First-principles data

[PBEsol] SrNbIr (space group P4/nmm): density of states within about 0.2 eV of the Fermi level = 0.796 states/eV per atom, shear modulus (Hill average) = 31.22 GPa, Young's modulus (Hill average) = 80.93 GPa, elastic constant C11 = 159.5 GPa, elastic constant C12 = 73.23 GPa, elastic constant C13 = 44.76 GPa
[r2SCAN] (112̄0)-oriented Co₅Cu₂ surface (space group R3̄m), 4.9 Å thick film: density of states within about 0.2 eV of the Fermi level = 0.652 states/eV per atom, spin polarisation near the Fermi level = -50.87 %, largest spin moment on one atom = 2.099 μB